DFT results

| Formula | Symmetry | Case | Functional | Migration energy for three-dimensional diffusion [eV] |
|---|---|---|---|---|
| nickel cobalt selenide NiCo3Se8 | C2/m | vacancy-mediated Se self-diffusion, path: the easiest that leads in all three directions | r2SCAN+rVV10 on a learned potential's paths | 1.47 |
| Ba12RhPd5 | C2/m | Ba migration by the interstitial mechanism, path: the easiest that leads in all three directions | r2SCAN+rVV10 on a learned potential's paths | 0.84 |
| cobalt aluminum germanide Co4Al3Ge | Pmmm | Co_i diffusion, path: the easiest that leads in all three directions | r2SCAN on a learned potential's paths | 0.89 |
| magnesium cadmium sulfide Mg2CdS3 | Fdd2 | Mg_i diffusion, ion charge: 2, path: the easiest that leads in all three directions | r2SCAN on a learned potential's paths | 1.03 |
| MoRu7 intermetallic | P-6m2 | vacancy-mediated Ru self-diffusion, path: the easiest that leads in all three directions | r2SCAN on a learned potential's paths | 2.16 |
| Zn2TeSe | P-4m2 | Zn migration by the vacancy mechanism, charge: 2, path: the easiest that leads in all three directions | r2SCAN+rVV10 on a learned potential's paths | 1.24 |
| t-Te | - | vacancy-mediated Te self-diffusion, path: the easiest that leads in all three directions | r2SCAN+rVV10 on a learned potential's paths | 0.76 |
| strontium tin oxide SrSnO3 | Imma | vacancy-mediated O self-diffusion, ion charge: -2, path: the easiest that leads in all three directions | r2SCAN on a learned potential's paths | 0.74 |
| tantalum cobalt phosphide TaCoP | Pnma | Co_i diffusion, path: the easiest that leads in all three directions | r2SCAN on a learned potential's paths | 1.65 |
| PrCrTeO6 | P-31c | vacancy-mediated Pr self-diffusion, ion charge: 3, path: the easiest that leads in all three directions | r2SCAN+U on a learned potential's paths | 5.16 |
| Ti4GeSi7 | P-1 | Si_i diffusion, path: the easiest that leads in all three directions | r2SCAN on a learned potential's paths | 2.54 |
| yttrium carbide Y4C5 | Pbam | vacancy-mediated Y self-diffusion, path: the easiest that leads in all three directions | r2SCAN on a learned potential's paths | 2.47 |